{"compound": "Sr2Hf3O8", "space_group": "C2/m", "method": "r2SCAN0", "net magnetic moment μ [μ_B/atom]": 0.00}
{"compound": "Pb2PoTe", "space_group": "R-3m", "method": "r2SCAN+rVV10", "incompressibility [GPa]": 44}
{"compound": "LaLuV2O6", "space_group": "Pmn21", "method": "r2SCAN+U", "net magnetic moment μ [μ_B/atom]": 0.00}
{"compound": "SiB4O8", "space_group": "Pba2, No. 32", "method": "DD-r2SCANH", "calculated E_gap [eV]": 11.58}
{"compound": "RuZnO4", "space_group": "P2/c, No. 13", "method": "DFT (r2SCAN)", "r2SCAN BTE mean free path Λ50 at 50% thermal conductivity accumulation at 300 K [nm]": 17.1, "r2SCAN BTE 4ph share of heat-carrying phonon scattering at T = 300 K [%]": 7.0}
{"compound": "ordered Hf0.5Ti0.5O", "space_group": "Imm2, No. 44", "system": "gap: own, wavelength: 365, period: 100, width: 30, height: 150", "method": "r2SCAN+U, with independent particles", "index of refraction of the film at 365 nm": 2.44, "365 nm k value of the film": 2.50}
{"compound": "InAsTe2", "space_group": "R-3m, No. 166", "method": "HSEsol", "E_form [eV atom⁻¹]": -0.08}
{"compound": "Bi2PbTl2", "space_group": "I4mm, No. 107", "method": "r2SCAN+rVV10", "net magnetic moment μ [μ_B/atom]": 0.00}
{"compound": "YRe2Si2", "space_group": "I4/mmm", "method": "DFT (r2SCAN)", "E_form [eV atom⁻¹]": -0.51}
{"compound": "SnMg6Ca3GeSi3", "space_group": "P63, No. 173", "system": "(10-10) slab", "method": "DFT (r2SCAN)", "surface energy γ [J/m2]": 0.95}
{"compound": "Sn5BaS6", "space_group": "P21, No. 4", "method": "r2SCAN+rVV10", "D_calc [g/cc]": 5.01, "formation energy ΔEcp relative to the most competing phases [meV per atom]": 38, "E_coh [eV atom⁻¹]": 3.99}
{"compound": "Mn5CoN4", "space_group": "P4/mmm, No. 123", "method": "DFT (r2SCAN)", "incompressibility [GPa]": 139}
{"compound": "NiMgP2O7", "space_group": "P21, No. 4", "method": "r2SCAN+U, with HSE06's ε∞", "maximum longitudinal piezoelectric voltage coefficient [mV m/N]": 73.3, "highest piezoelectric coupling k² for thickness-longitudinal vibration [%]": 2.3, "max. thickness-shear k² [%]": 3.2, "highest thin-film figure of merit for energy harvesting (e31,f²/ε) [GPa]": 2.3}
{"compound": "CuCsO", "space_group": "I4/mmm, No. 139", "system": "temperature: 300", "method": "hybrid DFT (HSE06)", "c-axis lattice thermal conductivity at 300 K from the Boltzmann transport equation with HSE06 [W/m-K]": 0.88}
{"compound": "PbGeTe2", "space_group": "R3m", "method": "derived from perturbation theory for the dielectric response (r2SCAN)", "largest principal refractive index": 5.58, "⟨Z*⟩(Ge) [e]": 5.99}
{"compound": "TlNi3ScHf3Te8", "space_group": "P3m1", "method": "DFT (r2SCAN)", "D_calc [g/cc]": 7.29, "formation energy ΔEcp relative to the most competing phases [meV per atom]": 28, "E_coh [eV atom⁻¹]": 4.45, "D(EF) [per eV per atom]": 0.12}
{"compound": "GaZn2HgCu3SiTe8", "space_group": "P222, No. 16", "method": "phonons at Γ and the response to a field (r2SCAN)", "static dielectric constant used in AMSET": 13.9, "effective POP energy [meV]": 16}
{"compound": "Fe8NiRh3", "space_group": "P4/mmm", "method": "DFT (r2SCAN)", "shear modulus μ [GPa]": 87, "Young's modulus E [GPa]": 228}
{"compound": "Ba4SrGe2N6", "space_group": "Cc", "method": "DFT (r2SCAN)", "volume per atom [A^3/atom]": 19.7}
{"compound": "Nb2Bi3LaPbO11Te", "space_group": "P21/m, No. 11", "method": "r2SCAN, with independent particles", "248 nm k value of the film": 1.44, "index of refraction of the film at 248 nm": 2.57}
{"compound": "Be2MgN2", "space_group": "P-3m1, No. 164", "system": "temperature: 300, grain: 20, mass of: Mg, mass: 11.5", "method": "Boltzmann equation in the hybrid HSE06, with Mg's mass set to 11.5", "direction-averaged κL (20 nm grains, 300 K, HSE06 phonon BTE, one element's mass modified) [W/m-K]": 22.53}
{"compound": "Ag2Te3", "space_group": "R-3m", "method": "r2SCAN+rVV10", "charge-current spin polarization Pj (majority spin positive) [%]": 0.00, "root-mean-square band velocity at EF [10⁵ m/s]": 7.91, "minimum directional plasma frequency [eV]": 5.76, "product of bulk resistivity and electron mean free path [10⁻¹⁶ Ω m²]": 12.1, "minimum ρλ over the transport axes [10⁻¹⁶ Ω m²]": 11.7, "ρλ figure of merit along the least favorable axis [10⁻¹⁶ Ω m²]": 12.3}
{"compound": "Os3WSc2", "space_group": "P63/mmc, No. 194", "method": "DFT (LDA)", "volume per atom [A^3/atom]": 16.4}
{"compound": "BaGeAs2", "space_group": "I-42d, No. 122", "method": "DFT (r2SCAN)", "E_form [eV atom⁻¹]": -0.71}
{"compound": "Zr2Hf14C9", "space_group": "R-3m, No. 166", "method": "DFT (r2SCAN)", "charge-current spin polarization Pj (majority spin positive) [%]": 0.00, "minimum directional plasma frequency [eV]": 1.79, "maximum directional plasma frequency ωp,max [eV]": 2.03, "product of bulk resistivity and electron mean free path [10⁻¹⁶ Ω m²]": 38.5, "minimum ρλ over the transport axes [10⁻¹⁶ Ω m²]": 36.1, "ρλ figure of merit along the least favorable axis [10⁻¹⁶ Ω m²]": 44.4}
{"compound": "Zn4PtNi3", "space_group": "P4/mmm, No. 123", "method": "r2SCAN, harmonic", "frequency of the lowest-lying optic mode at the Brillouin-zone centre (r²SCAN, imaginary taken as negative) [cm⁻¹]": 70, "r2SCAN frequency of the highest-lying Γ phonon before the LO-TO correction [cm⁻¹]": 252, "minimum r2SCAN phonon frequency at cell-doubling zone-boundary points (negative if imaginary) [cm⁻¹]": 38, "softest unstable phonon frequency calculated with the r2SCAN functional (negative, or 0 if there is none) [cm⁻¹]": 0, "maximum phonon wavenumber at the r2SCAN level [cm⁻¹]": 268, "avg. phonon freq. (DFT, r2SCAN) [cm⁻¹]": 169}
{"compound": "SnIn3Cu2", "space_group": "Fmm2, No. 42", "method": "DFT-PBEsol", "volume per atom [A^3/atom]": 19.3}
{"compound": "ScSbS3", "space_group": "Pna21, No. 33", "system": "gap: HSE06, wavelength: 1310, height: 262", "method": "MPB, on r2SCAN with the gap of HSE06", "smallest centre-to-centre separation of a waveguide pair at λ = 1310 nm [nm]": 1014}
{"compound": "Al2GeAs", "space_group": "P-4m2, No. 115", "method": "G₀W₀@r2SCAN", "inelastic lifetime τ of 2 eV electrons in the G0W0 approximation [fs]": 22.1, "mean free path for inelastic scattering of 2 eV electrons at the G0W0 level [nm]": 12.2, "mean free path for inelastic scattering of 5 eV electrons at the G0W0 level [nm]": 2.2, "inelastic lifetime τ of 2 eV holes in the G0W0 approximation [fs]": 3.3, "hot-hole inelastic mean free path λh at 2 eV from one-shot GW [nm]": 1.7}
{"compound": "RhSeBr", "space_group": "R3m", "method": "vdW-DF-cx", "calculated E_gap [eV]": 0.88}
{"compound": "Al5CuRe8", "space_group": "P4mm, No. 99", "method": "DFT (r2SCAN)", "shear modulus μ [GPa]": 144, "Young's modulus E [GPa]": 364}
{"compound": "RbBC4N4", "space_group": "I41/a, No. 88", "method": "DFT (r2SCAN)", "D_calc [g/cc]": 1.79, "formation energy ΔEcp relative to the most competing phases [meV per atom]": 393, "E_coh [eV atom⁻¹]": 5.69, "experiment": "density = 1.764 g/cm³ (tetragonal, calculated from X-ray cell)"}